Simulation summary

Ba4N2Cl5 (001) in Immm, no. 71 / r²SCAN+rVV10 / E_surf: 0.38 J/m²